crystal & symmetry & case & method & migration barrier for Na by vacancies, by a learned potential [eV] \\
\hline
NH4Na2I3 & Imm2 & ion: Na, by: vacancy & the learned potential PET-MAD (on structures that it relaxed and DFT didn't) & 0.19 \\